First-principles data

When a Ge(100)/MgSe(100) heterostructure is calculated with r²SCAN+rVV10 with HSE06 band edges, the valence offset (film less substrate) is 0.883 eV and the conduction offset (film less substrate) is -0.983 eV.
When BaTi4O9 (Pmmn) is calculated with G0W0 from r²SCAN (with r²SCAN's spin-orbit coupling added), the calculated least direct gap by G0W0 with spin-orbit coupling is 4.90 eV and the calculated excess of the least direct gap over the band gap by G0W0 with spin-orbit coupling is 0.22 eV.